Simulation summary

crystal & space group & system & method & remark & result & experimental value \\
\hline
Cu$_{3}$TmBa$_{2}$O$_{6}$ & P4/mmm, tetragonal & - & r²SCAN+U & - & volume 14.5 Å^3/atom & - \\
C$_{6}$H$_{2}$Cl$_{2}$INO$_{2}$ & Pnma, No. 62 & - & r²SCAN+rVV10 & - & nearest-neighbour C–H distance 1.08 Å; nearest-neighbour O–N distance 1.22 Å; nearest-neighbour C–C distance 1.38 Å; nearest-neighbour C–Cl distance 1.72 Å; nearest-neighbour C–I distance 2.08 Å & - \\
Cu$_{6}$Zn$_{5}$Al & Cmmm, No. 65 & - & r²SCAN & metallic, and in good metals electrons carry most of the heat & B/G 3.06; P-wave velocity V$_{P}$ 4.89 km/s; shear wave velocity 2.33 km/s; Debye sound velocity v$_{D}$ 2.62 km/s; θ$_{D}$ 337 K; minimum lattice thermal conductivity 0.99 W/mK & - \\
CsBaAs$_{3}$ & C2/m, No. 12 & - & r²SCAN+rVV10 & - & number of electrons in occupied 4p states per As atom 3.9; normalized first moment of the occupied As 4p projected density of states about the VBM -2.67 eV & - \\
Ti$_{4}$BiSb & I4mm, No. 107 & 121Sb Mössbauer resonance & r²SCAN & - & Sb Mössbauer shift δ (w.r.t. InSb) 2.31 mm/s; electric quadrupole interaction parameter eQV_zz for antimony 1.36 mm/s; zz component of the Sb electric-field-gradient tensor in its principal axis system -3.10 ×10²¹ V/m²; electric field gradient asymmetry η at the antimony nucleus 0.00 & - \\
Hf2BCl2 & R-3m & - & r²SCAN+rVV10 & - & Hf 5d partial density of states at the Fermi level per eV per Hf atom 0.40; B 2p partial density of states at the Fermi level per eV per B atom 0.11; Cl 3p partial density of states at the Fermi level per eV per Cl atom 0.045 & - \\
InIrBr$_{6}$ & C2, No. 5 & - & r²SCAN+rVV10 & - & number of electrons in occupied 5s states per In atom 1.0; normalized first moment of the occupied In 5s projected density of states about the VBM -6.28 eV; number of electrons in occupied 5p states per In atom 1.5; number of electrons in occupied 5d states per Ir atom 7.6; normalized first moment of the occupied Ir 5d projected density of states about the VBM -2.23 eV; number of electrons in occupied 4p states per Br atom 5.2 & - \\
Y$_{2}$Cu$_{2}$SnGe & P3m1, No. 156 & - & r²SCAN & - & formation energy from the elements -0.69 eV atom⁻¹ & - \\
Zn$_{2}$Sn$_{3}$O$_{8}$ & C2/m, No. 12 & - & r²SCAN & - & calculated E$_{gap}$ 2.11 eV & - \\
Sr$_{6}$In$_{2}$O & Fm-3m, No. 225 & - & r²SCAN & - & net magnetization 0.052 T; Fermi-level spin polarization -28 % & - \\
Lu$_{3}$Cu$_{3}$Ga$_{8}$ & Immm, No. 71 & - & r²SCAN & - & DOS at the Fermi level 0.29 per eV per atom & - \\
Sm3TiSb5 & P63/mcm & - & r²SCAN+rVV10 & - & absorption cross section per unit volume of a small sphere in water from 400 to 700 nm 13 μm²/μm³; absorption cross section per unit volume of a small sphere in water from 700 to 1350 nm 4.4 μm²/μm³ & - \\
Sc$_{3}$SnN & Cmmm, No. 65 & - & r²SCAN & - & number of electrons in occupied 2p states per N atom 4.2; E$_{F}$-referenced center of mass of the occupied N 2p partial DOS -4.55 eV & - \\
Mn & P4132 & - & r²SCAN & - & calculated E$_{gap}$ 0.00 eV & band gap 0 eV (β, metallic, no gap) \\
Hf$_{6}$Fe$_{5}$Rh & Immm, No. 71 & - & r²SCAN & - & net magnetization 0.00 μ_B/atom & - \\
Sc$_{3}$PdGa & Cmcm, No. 63 & - & r²SCAN & - & net magnetization 0.00 μ_B/atom & - \\
La3Bi5O12 & I-43m & - & r²SCAN shifted to the HSE06 gap & - & static refractive index n(0) 2.15; high-frequency dielectric constant 4.60; refractive index n (λ = 589 nm) 2.23; ν$_{d}$ 19; direct optical absorption onset E$_{onset}$ at 1 μm⁻¹ 3.91 eV; calculated optical absorption onset relative to E$_{g}$ 0.00 eV & - \\
Cu$_{2}$Al$_{2}$Te$_{3}$Se & C2, No. 5 & - & r²SCAN+rVV10 & - & electron effective mass along a direction 17° from [001] 0.19 mₑ; electron mass parallel to the b-axis 0.20 mₑ; electron effective mass m* along a direction tilted 17° from the reciprocal axis a* 0.22 mₑ & - \\
CsCuHgF$_{6}$ & Imma, No. 74 & - & r²SCAN & - & valence-band separation E$_{v1}$ − E$_{v2}$ within the VBM spin channel 0.46 eV & - \\
Sc$_{4}$MgSnC$_{2}$ & P-6m2, No. 187 & - & r²SCAN & - & nearest-neighbour Sc–C distance 2.28 Å; nearest-neighbour Sc–Sn distance 3.16 Å; nearest-neighbour Mg–Mg distance 3.35 Å & - \\
Mn$_{2}$Pd$_{4}$GaSn & R-3m, No. 166 & - & r²SCAN & - & ε″ (interband, 3 eV) 8.7; ε″ (interband, 5 eV) 9.1 & - \\
AuSbTe & C2/c, No. 15 & 121Sb Mössbauer resonance & r²SCAN+rVV10 & - & Sb Mössbauer shift δ (w.r.t. InSb) -2.90 mm/s; electric quadrupole interaction parameter eQV_zz for antimony 6.36 mm/s; zz component of the Sb electric-field-gradient tensor in its principal axis system 14.5 ×10²¹ V/m²; electric field gradient asymmetry η at the antimony nucleus 0.99 & - \\
MnFe$_{4}$Zn & P-3m1, No. 164 & - & r²SCAN & - & d(log moment)/d(log volume) 0.83; K 129 GPa & - \\
ScFe$_{3}$Ge$_{2}$ & P6/mmm, No. 191 & - & r²SCAN & - & maximum integrated spin magnetization within an atomic sphere 2.45 μB & - \\